Computed values

With rVV10, we obtain for Ni2AgGe [P4/mmm, no. 123] an electronic density of states near the Fermi level (within about 0.2 eV) of 0.689 states/eV per atom and a mean magnitude of the group velocity on the Fermi surface of 3.206 10⁵ m/s.
Calculations on CoPd8 [I4/mmm] with r2SCAN yield an electronic density of states near the Fermi level (within about 0.2 eV) of 0.975 states/eV per atom, a spin polarisation near the Fermi level of -54.67 %, a VRH shear modulus G of 61.71 GPa, a Young's modulus E in the Hill approximation of 166.1 GPa, a C11 of 279.0 GPa and a C12 of 108.7 GPa.
Calculations on Zr3C2 [R-3m, no. 166] with PBEsol+SOC yield an electronic density of states near the Fermi level (within about 0.2 eV) of 0.428 states/eV per atom.
Calculations on La5Te [P4/mmm, no. 123] with HSE06 yield an electronic density of states near the Fermi level (within about 0.2 eV) of 0.886 states/eV per atom.
Calculations on Zr3Bi [P63/mmc, no. 194] with HSE06 yield an electronic density of states near the Fermi level (within about 0.2 eV) of 0.938 states/eV per atom.
With SCAN, we obtain for ordered Ba0.5Ca0.5Cu2Si2 [Cmmm, no. 65] (lattice parameters set to BaCaAu4Si4 values) an electronic density of states near the Fermi level (within about 0.2 eV) of 0.376 states/eV per atom.
With r2SCAN, we obtain for HfTaNbC3 [P3m1] (-1.2% biaxial strain in the (11-20) plane) an electronic density of states near the Fermi level (within about 0.2 eV) of 0.260 states/eV per atom, a direction-averaged Drude plasma frequency of 5.714 eV, a direction-averaged ρλ of 11.65 10⁻¹⁶ Ω m², a strain energy Es of 6.552 meV/atom and an average in-plane stress (σxx + σyy)/2 (tensile > 0) of -7.934 GPa.
Calculations on ordered PdNiGe0.5Si0.5 [P4mm, no. 99] with PBEsol yield an electronic density of states near the Fermi level (within about 0.2 eV) of 0.154 states/eV per atom, a VRH shear modulus G of 66.49 GPa, a Young's modulus E in the Hill approximation of 179.2 GPa, a C11 of 242.7 GPa, a C12 of 180.4 GPa and a C13 of 147.4 GPa.